Calculated properties

AlN5Sc4 (space group R-3m) (+2% biaxial strain in the (0001) plane) was studied in DFT-r2SCAN, where its strain energy equals 13.73 meV/atom and its ⟨σ∥⟩ (tension positive) equals 9.887 GPa.